Computed values

[transition-state theory on HSE06-D3(BJ)//r²SCAN+rVV10] Si(110) surface with its remaining dangling bonds terminated by H, reaction SiHCl3(g) → SiHCl2* + Cl* (dissociative adsorption) at two top atoms that surface each other across a trough (bare Si and bare Si), slab model with a 1.25 nm² lateral cell (remark: r2SCAN+rVV10 missed its lab check on barriers): log k (base 10, s⁻¹) referenced to the adsorbed state, T = 800 °C = 10.7, log k (base 10, s⁻¹) referenced to the adsorbed state, T = 1000 °C = 10.9